Simulation summary

When ordered Cd0.8Hg0.2S0.6Se0.4 [Imm2] is calculated with r²SCAN, the V/N is 26.9 A^3/atom. When a neutral W monovacancy (V_{W}) in WPt5 [R32] (cell size N_atoms = 24) is calculated with HSE06, the density of states within about 0.4 eV of the Fermi energy is 0.671 states/eV per atom. When Sc2NiPtCu2Sn2 [P-4m2] is calculated with PBEsol (remark: doubtful: two programs disagree under PBEsol), the optical extinction coefficient at a wavelength of 589 nm is 3.140. When Si substituting for Ga (site 2 of 3) in ScFe6Ga6 [C2/m] (1 in 12) is calculated with r²SCAN, the ΔE_sub is -0.08 eV. We ran r2SCAN+D3(BJ) on a neutral S-on-Sb antisite (S_{Sb}) (site 2 of 4) in ordered Sb2S0.5Se1.5Te [Cm] (cell size N_atoms = 30) and found that its mean outward relaxation of the nearest neighbours around the defect is 0.064 Å and its largest displacement of a host atom is 0.214 Å. When ScHf3N4 [Pm-3m] is calculated with r²SCAN, the lattice parameter a is 4.514 Å. When ordered AgFeRh4Al0.5Ga1.5 [I4/mmm] is calculated with HSE06 (remark: doubtful: it includes the strain energy of another functional's geometry), the ΔEf is -0.62 eV/atom. When a neutral Cu interstitial defect (Cu_{i}) in magnesium telluride [P4_2/mnm] (magnesium-rich, 32 atoms/cell) is calculated with LDA (remark: doubtful: it includes the strain energy of another functional's geometry), the formation energy is 2.25 eV.